DFT results

When Cu2InAlTe4 (space group I-4) is calculated with r2SCAN+rVV10, the lattice thermal conductivity along a at 300 K by the Boltzmann equation in r2SCAN is 8.46 W/(m K), the lattice thermal conductivity along b at 300 K by the Boltzmann equation in r2SCAN is 8.46 W/(m K), the lattice thermal conductivity along c at 300 K by the Boltzmann equation in r2SCAN is 7.88 W/(m K), the free path beyond which half of the heat is carried at 300 K by the Boltzmann equation in r2SCAN is 183.6 nm, the mean lattice thermal conductivity with one isotope of each element at 300 K by the Boltzmann equation in r2SCAN is 8.39 W/(m K) and the share of the heat-carrying phonons' scattering that is by four-phonon collisions at 300 K by the Boltzmann equation in r2SCAN is 16.6 %.

When the (11-1) surface of HgCd2O3 (space group C2/m) is calculated with r2SCAN, the surface energy is 0.78 J/m².